At the SCAN level, the AlGa2PAs2(010) surface [Cm, #8] (4.0 Å film) (remark: doubtful: it includes the strain energy of another functional's geometry) shows a surface energy γ of 0.66 J/m2.
According to AM05, the LaRbO2(11-20) surface [R-3m, #166] (7.5 Å film) has a surface energy γ of 0.78 J/m2.
At the MEAM (force field) level, the Fe5Mn(100) surface [C2/m, #12] (13.6 Å film) shows a surface energy γ of 2.28 J/m2.
According to DFT (PBEsol), the ZnLi2GeO4(010) surface [C2/m, #12] (7.3 Å film) has a surface energy γ of 1.28 J/m2.
According to r2SCAN meta-GGA, the TaCsTe3(10-10) surface [P63/mmc, #194] (6.9 Å film) (remark: doubtful: it includes the strain energy of another functional's geometry) has a surface energy γ of 0.09 J/m2.
According to r2SCAN meta-GGA, the wurtzite CdO(10-10) surface (6.2 Å film) (remark: doubtful: it includes the strain energy of another functional's geometry) has a surface energy γ of 0.92 J/m2. Measurements on CdO (Fm-3m) find a mean surface energy of 0.5 J/m² (rough surface enthalpy from heat of dissolution of powder, heat of solution calorimetry).
According to DFT (PBE), the CuNiCoMo(100) surface [I-4m2, #119] (7.2 Å film) has a surface energy γ of 2.37 J/m2.
According to vdW-DF-cx, the ordered Hf0.5Ti0.5O2(010) surface [P21212, #18] (5.1 Å film) (remark: doubtful: it includes the strain energy of another functional's geometry) has a surface energy γ of 1.43 J/m2.
According to PBEsol+D3, the ordered In0.5Ga0.5P(11-20) surface [P3m1, #156] (10.0 Å film) (remark: doubtful: it includes the strain energy of another functional's geometry) has a surface energy γ of 0.79 J/m2.
According to DFT (PBE), the C54 TiGe2(100) surface (7.6 Å film) has a surface energy γ of 1.48 J/m2.
At the non-SCC DFTB+LJ (tight binding) level, the (11-20) surface of w-BN [P63mc] (7.7 Å film) shows a surface energy γ of 1.46 J/m2.
According to DFT-LDA, the (11-20) surface of FePd [R-3m] (8.0 Å film) (remark: doubtful: it includes the strain energy of another functional's geometry) has a surface energy γ of 2.36 J/m2.
According to DFT (PBE), the (100) surface of MgZn4O5 [I-4] (14.4 Å film) (remark: doubtful: it includes the strain energy of another functional's geometry) has a surface energy γ of 1.81 J/m2.
At the r2SCAN meta-GGA level, the WN(10-10) surface [P63mc, #186] (10.0 Å film) (remark: doubtful: the cells may differ in a second way, such as a distortion that only some of them made, so their differences needn't come from the stated change) shows a surface energy γ of 1.17 J/m2.
According to DFT-LDA, the Ni2LaP2(100) surface [I4/mmm, #139] (8.0 Å film) has a surface energy γ of 1.56 J/m2.
According to DFT (PBE), the (100) surface of Ni2B [I4/mcm] (9.9 Å film) has a surface energy γ of 2.64 J/m2.
According to DFT (PBE), the AlAg(11-20) surface [P-6m2, #187] (5.8 Å film) (remark: doubtful: it includes the strain energy of another functional's geometry) has a surface energy γ of 0.84 J/m2.
At the DFT (PBE) level, the (11-20) surface of CdSnSb2 [R3m] (4.7 Å film) shows a surface energy γ of 0.27 J/m2.
According to PET-MAD-S 1.6 (machine-learned potential), the NbTa2N3(10-10) surface [P-62c, #190] (9.1 Å film) has a surface energy γ of 3.07 J/m2.
According to PET-OMAD-S (machine-learned potential), the fcc In(110) surface (11.8 Å film) has a surface energy γ of 0.48 J/m2. Experiment gives In (I4/mmm) a mean surface energy of 0.63 J/m² (generally measured just below the melting point).
According to MACE-MPA-0+D3(BJ) (machine-learned potential), the BiCdS2Cl(001) surface [Pnma, #62] (12.5 Å film) has a surface energy γ of 0.58 J/m2.
According to DFT-LDA, the Ti(111) surface [Fm-3m, #225] (4.7 Å film) (remark: doubtful: it includes the strain energy of another functional's geometry) has a surface energy γ of 1.93 J/m2. Measurements on Ti (P63/mmc) find a mean surface energy of 1.7 J/m².
At the DFT (PBE) level, the B1 InN(001) surface (7.0 Å film) (remark: doubtful: it includes the strain energy of another functional's geometry) shows a surface energy γ of 0.67 J/m2.
At the PET-MAD-S 1.6 (machine-learned potential) level, the ordered In0.5Ga0.25Al0.25As0.75P0.25(010) surface [Cm, #8] (8.2 Å film) shows a surface energy γ of 0.67 J/m2.
According to MACE-MPA-0 (machine-learned potential), the NiCoB(010) surface [Ima2, #46] (4.9 Å film) has a surface energy γ of 2.94 J/m2.
According to DFT (PBE), the CuCoSi2(010) surface [Pmc21, #26] (16.9 Å film) (remark: doubtful: it includes the strain energy of another functional's geometry) has a surface energy γ of 1.60 J/m2.
According to PET-MAD-S 1.6 (machine-learned potential), the ordered W0.5Mo0.5(100) surface [Cmmm, #65] (4.7 Å film) has a surface energy γ of 3.99 J/m2.
At the DFT (PBEsol) level, the L10 ZnNi(110) surface (11.5 Å film) (remark: doubtful: it includes the strain energy of another functional's geometry) shows a surface energy γ of 1.94 J/m2.
At the DFT (PBEsol) level, the Al3CuNi2(010) surface [Cmmm, #65] (6.1 Å film) shows a surface energy γ of 1.73 J/m2.
At the DFT (PBE) level, the delta′-NbN(10-10) surface (10.3 Å film) shows a surface energy γ of 2.21 J/m2.
According to DFT (PBEsol), the ordered Ga0.2Al0.8P(100) surface [I-4, #82] (17.4 Å film) (remark: doubtful: it includes the strain energy of another functional's geometry) has a surface energy γ of 1.60 J/m2.
According to DFT (PBE), the BiFeI(100) surface [Pmn21, #31] (3.7 Å film) has a surface energy γ of 0.32 J/m2.